Simulation summary

1. Sb2Se2Te [R-3m], sheet, 1 layer: r2SCAN+rVV10 (remark: doubtful: it includes the strain energy of another functional's geometry) formation energy -0.14 eV per atom
2. A-type Lu₂O₃ [P3̄m1, no. 164]: PBE+D3(BJ) (remark: doubtful: it includes the strain energy of another functional's geometry) formation energy -3.56 eV per atom [experiment: Lu2O3 (body-centred cubic, Ia-3): formation enthalpy = -448.9 kcal/mol (298.15 K)]
3. trigonal GaInSe₂ [P3m1, no. 156]: PET-OMat-S (machine-learned potential) (remark: doubtful: it includes the strain energy of another functional's geometry) formation energy -0.52 eV per atom
4. rhombohedral Sn₆CuAu₄Ag [R3, no. 146]: DFT-r2SCAN formation energy -0.07 eV per atom
5. Mn2ZnAl [P4/mmm]: DFT-PBEsol formation energy -0.06 eV per atom
6. orthorhombic Cd₃SSeTe [Imm2, no. 44]: revTPSS (remark: doubtful: it includes the strain energy of another functional's geometry) formation energy -0.47 eV per atom
7. monoclinic Nb₃Ta₃As₂P₄ [Cm, no. 8]: PET-OMat-S (machine-learned potential) formation energy -0.83 eV per atom
8. In2Al3GaN6 [Cm]: PET-OMAD-S (machine-learned potential) formation energy -0.81 eV per atom
9. orthorhombic ZrSrO₃ [Imma, no. 74]: DFT-PBE (remark: doubtful) formation energy -3.30 eV per atom [experiment: ZrSrO3 (Pnma): formation enthalpy = -1767.3 kJ/mol (298 K)]
10. orthorhombic ZrCaTe₃ [Pnma, no. 62]: PET-MAD-S 1.6 (machine-learned potential) formation energy -1.32 eV per atom
11. monoclinic CuMg₃Cl₈ [P2/m, no. 10], sheet, layer count 1: PET-OMat-S (machine-learned potential) (remark: doubtful: it includes the strain energy of another functional's geometry) formation energy -1.68 eV per atom
12. rhombohedral Ca₂N [R3̄m, no. 166]: PET-MAD-S 1.6 (machine-learned potential) formation energy -0.90 eV per atom